According to hybrid DFT (HSE06), CrCu4S4 (space group I-42m, tetragonal) has a calculated band gap of 0.5 eV.